formula  case  method  remark  average position of the lowest majority-spin Mo d state in the conduction band above E_VBM [eV]  lower band edge of the lowest majority-channel Mo d resonance in the conduction band with respect to the VBM [eV]  top of the lowest molybdenum d level, majority spin, in the conduction band, above the valence band edge [eV]  occupation of the lowest majority-spin Mo d state in the CB [%]  Mo contribution to the lowest Mo d level in the conduction band, majority-spin channel [%]
Pmc21 MgZnO2 doped with 2.6×10^21 cm^-3 Mo on Zn sites (12.5% substitution)  ordered alloy, charge-neutral dopants repeated periodically, cell at the pristine-host r2SCAN lattice, dopant site symmetry m (Cs), spin-orbit omitted  HSE06 on r2SCAN geometries  not checked against measurements; the host is distorted throughout the cell; another form is close in energy, and other methods may prefer it; the valence band edge is ill-defined  4.99  4.86  5.07  0.0  71